First-principles data

Formula & Symmetry & Case & Method & Remark & Result \\
\hline
gallium nitride (GaN) & - & (Cd_{Ga}–Cd_{Ga}) defect complex, total magnetic moment 1 μB for q = -1 and 0 μB for q = -2 & DD-r2SCAN & the pair isn't bound at some charges & (−/2−) defect level above the top of the valence band 1.59 eV; (−/2−) defect level below the bottom of the conduction band 2.10 eV \\
interstitial Ni in borosilicate glass at 4 B : 15 Si & - & -1 charge state, Fermi level at the middle of the gap, averaged over supercells using the most stable site in each & DD-PBE0 on r2SCAN geometries & not checked against measurements; the glass is a bond-switching model & E_sol vs. isolated Ni atom 1.93 eV \\
purple plague (AuAl2) & Fm-3m, cubic & unsupported Ø 1.17 nm nanowire with [100] axial orientation, made, longitudinal transport at 300 K, one 36-atom Al24Au12 unit per period & r²SCAN & not checked against measurements; partly reconstructed from the ideal cut & Sharvin conductance at a Fermi-level offset of -0.2 eV 7.32 G₀; Sharvin conductance at a Fermi-level offset of -0.1 eV 8.84 G₀; Sharvin conductance at a Fermi-level offset of +0.1 eV 6.69 G₀; Sharvin conductance at a Fermi-level offset of +0.2 eV 6.32 G₀ \\
cobalt monosilicide (CoSi) & P213, cubic & free-standing (111) nanofilm (thickness 0.76 nm), 12 atomic layers, inequivalent faces, top face Co-terminated and cut 0.71 Å above the next Si layer, ordered F overlayer of 3 atoms/nm² on the top face, T = 300 K, transport along [1-21] & r²SCAN & not checked against measurements; magnetic here, unlike the bulk, perhaps spuriously; functionals differ widely on its moments & width-normalised Sharvin conductance G_Sh/W 1.80 G₀/nm; ballistic conductance per unit cross-sectional area 0.184 ×10¹⁵ S/m²; conductance per unit cross section relative to bulk in the ballistic limit 2.77; σ/σ_bulk (same constant τ) 3.70; G↑/(G↑ + G↓) in the ballistic limit (↑ = majority spin) 86 %; G_bal/G_bal,clean along the same crystal direction 1.02 \\